We ran r²SCAN on ferroelectric sodium nitrite and found that its shear modulus is 13 GPa and its Young's modulus is 34 GPa.
When Cs5Rb3Ca4Cl16 in P4mm is calculated with r²SCAN+rVV10, the theoretical band gap is 5.65 eV.